Calculated properties

| crystal | space group | system | theory | remark | result | measured |
|---|---|---|---|---|---|---|
| CdFr<sub>2</sub>Te<sub>2</sub> | Ibam | substitutional Se on the Te site, 1 in every 12 substituted | DD-r²SCANH | - | calculated largest energy gap near the Fermi level 3.012 eV; calculated E<sub>gap</sub> (HOMO-LUMO) 3.012 eV | - |
| Pt5Ni | P-62m | (10-10) surface, 16.3 Å film | DFT (r2SCAN) | - | near-Fermi-level density of states (DOS, window half-width ≈ 0.2 eV) 1.143 states/eV per atom; electron spin polarization in an energy window around E<sub>F</sub> -26.11 %; largest atomic spin magnetic moment 1.232 μ_B | - |
| Nb<sub>2</sub>CSb(11-20) | R-3m | 11.4-Å-thick slab | DFT (LDA) | - | near-Fermi-level density of states (DOS, window half-width ≈ 0.2 eV) 0.724 states/eV per atom | - |
| MgO | P63mc | (11-20) surface, 6.5 Å film | vdW-DF | - | IP 5.5 eV | MgO (Fm-3m): ionisation energy = 6.7 eV (MIES) |
| indium sulfide | Cm | neutral S monovacancy (2-fold site), supercell of 35 atoms | hybrid DFT (HSE06) | - | calculated largest energy gap near the Fermi level 2.337 eV; calculated E<sub>gap</sub> (HOMO-LUMO) 2.337 eV | undoped In2S3 (β, I41/amd): band gap = 2.1 eV (indirect) |
| Ir<sub>2</sub>HfSc(110) | P4/mmm | 8.8-Å-thick slab | hybrid DFT (HSE06) | - | WF 4.3 eV | - |
| Sc<sub>3</sub>Sb<sub>2</sub>S(10-10) | P-3m1 | 13.6-Å-thick slab | DFT (r2SCAN) | - | WF 3.5 eV | - |
| PbCa<sub>4</sub>Te<sub>5</sub>(100) | I4/mmm | 9.0-Å-thick slab | DFT (r2SCAN) | - | average distance from each atom to its closest neighbor 3.070 Å; separation of the film's two opposite outermost atomic planes 7.287 Å; minimum atomic pair distance r<sub>min</sub> 3.031 Å | - |
| Y6AsSb5 | C2/m | (010) surface, 12.8 Å film | hybrid DFT (HSE06) | doubtful: it includes the strain energy of another functional's geometry | surface energy 1.1 J/m² | - |
| selenium monosulfide | P2<sub>1</sub>2<sub>1</sub>2<sub>1</sub> | substitutional Te on the Se site (site 2 of 2), 1 in every 16 substituted | r²SCAN+D3(BJ) | - | unit-cell parameter a 6.819 Å; lattice constant b 7.388 Å; lattice constant c 8.486 Å; mean dopant–neighbour distance over the 2 closest atoms 2.420 Å; ΔV/V (per-atom volumes) 1.063 % | - |
| Al<sub>4</sub>In<sub>3</sub>AsSb<sub>6</sub> | Cm | - | hybrid DFT (HSE06) | - | calculated largest energy gap near the Fermi level 0.437 eV; calculated E<sub>gap</sub> (HOMO-LUMO) 0.437 eV | - |
| Pd<sub>5</sub>YMgP<sub>2</sub> | P4/mmm | substitutional Co on the Pd site (14-fold site), 1 in every 20 substituted | r²SCAN+rVV10 | - | near-Fermi-level density of states (DOS, window half-width ≈ 0.4 eV) 0.289 states/eV per atom; electron spin polarization in an energy window around E<sub>F</sub> -2.78 %; total spin moment per cell 1.746 μ_B; largest atomic spin magnetic moment 1.986 μ_B | - |
| ZrFe<sub>6</sub>Ge<sub>4</sub>(0001) | R-3m | 13.1-Å-thick slab | DFT (LDA) | not the ground state | near-Fermi-level density of states (DOS, window half-width ≈ 0.2 eV) 0.874 states/eV per atom; electron spin polarization in an energy window around E<sub>F</sub> -15.71 %; largest atomic spin magnetic moment 2.664 μ_B | - |
| Y<sub>3</sub>O | R-3c | substitutional P on the O site, 1 in every 8 substituted | DFT-PBEsol | - | near-Fermi-level density of states (DOS, window half-width ≈ 0.4 eV) 1.091 states/eV per atom | - |
| Al<sub>3</sub>Co<sub>4</sub>Ti<sub>2</sub> | P-3m1 | neutral Al monovacancy (14-fold site), 36 atoms per supercell, pure elements as reference | DFT-PBEsol | - | energy of formation 1.6 eV | - |
| Cd<sub>2</sub>Rb<sub>2</sub>OSe<sub>2</sub> | C2/m | substitutional Sb on the Se site, 1 in every 8 substituted | DFT-PBEsol | doubtful | total spin moment per cell 0.333 μ_B; largest atomic spin magnetic moment 0.093 μ_B | - |
| PuIr2 | Fd-3m | Ca substituting for Pu, 1 in 8 | DFT-PBEsol | - | unit-cell parameter a 7.480 Å; mean dopant–neighbour distance over the 16 closest atoms 3.159 Å; ΔV/V (per-atom volumes) 0.085 % | - |
| PtY<sub>2</sub>Te(11-20) | R3m | 6.2-Å-thick slab | DFT (r2SCAN) | - | surface energy 1.1 J/m² | - |
| Zn<sub>2</sub>NiSr<sub>2</sub>P<sub>3</sub> | P6<sub>3</sub>/mmc | substitutional Cu on the Zn site, 1 in every 12 substituted | DFT (r2SCAN) | - | energy of substitution 0.9 eV | - |
| CuAuBa | P-6m2 | substitutional Cd on the Au site, 1 in every 8 substituted | r²SCAN+SOC | doubtful | near-Fermi-level density of states (DOS, window half-width ≈ 0.4 eV) 0.439 states/eV per atom | - |
| Sn<sub>2</sub>Ag<sub>8</sub>Mg(100) | C2/m | 14.6-Å-thick slab | hybrid DFT (HSE06) | - | calculated band-gap energy 0.0 eV | - |
| HfTaAl4 | F-43m | Ti substituting for Hf, 1 in 4 | DFT (r2SCAN) | - | near-Fermi-level density of states (DOS, window half-width ≈ 0.4 eV) 0.452 states/eV per atom | - |
| PdSi2P3 | Imm2 | neutral P vacancy (next to 1 Pd and 3 Si), 30-atom cell | DFT (r2SCAN) | - | mean radial shift ⟨Δr⟩ of the defect's first neighbours (negative if inward) -0.216 Å; maximum host-atom displacement 0.713 Å | - |
| AlPd<sub>2</sub>Ba(100) | Pmmn | 6.5-Å-thick slab | DFT (r2SCAN) | - | WF 3.1 eV | - |